Simulation summary

Crystal, Space group, Case, Method, Remark, Surface formation energy [J m⁻²]
tetragonal Be2GeCN4, I-4, (102) slab, DFT-r2SCAN, may be polar, 2.02
trigonal LaTiTaO6, P-31m, (11-22) slab, DFT-r2SCAN, -, 0.98